First-principles data

At the DFT-PBEsol level, 4H-ZnS (P63mc) shows an effective mass of electrons of 0.17 mₑ. In experiments on ZnS (phase not stated), the electron mass is 0.28 m_e (at Γ). According to DFT-PBEsol, IrPtCo2Si4 (Pm) (2:2 superlattice) has a DOS near E_F (about ±0.4 eV) of 0.356 states/eV per atom. At the HSE06@PBE level, a 2D sheet of PbBr2 (double layer, interlayer rotation 180°, Br at the Pb top site) shows a valence band maximum below the vacuum level of 7.5 eV. At the DFT (LDA) level, Ba2AsPBr2 (Pc) (2:2 superlattice) (remark: doubtful: it includes the strain energy of another functional's geometry) shows an E_f of -1.1 eV atom⁻¹. According to hybrid DFT (HSE06), a sheet of WSeTe (two layers, turned 180°, Te over W) (remark: doubtful) has a valence band maximum below the vacuum level of 5.7 eV. At the PET-OMAD-S (machine-learned potential) level, HgPbMg2Se4 (P3m1) (1:1 superlattice) shows an E_f of -0.7 eV atom⁻¹. At the PBE+D3(BJ) level, TaWS4 (P-6m2) shows a volume per atom of 18 A^3/atom. At the PET-OMat-S (machine-learned potential) level, MnCrNi2As2 (Pm) (2:2 superlattice) shows a volume per atom of 13 A^3/atom.